| formula | space group | system | theory | density of states within about 0.2 eV of the Fermi level [states/eV per atom] | mean Fermi velocity [10⁵ m/s] |
|---|---|---|---|---|---|
| hcp Ti | - | (10-10) biaxial strain, ε = +1.5% | HSE06 | 0.572 | 4.127 |
| V2CuAl | I4/mmm | - | AM05 | 0.732 | 3.477 |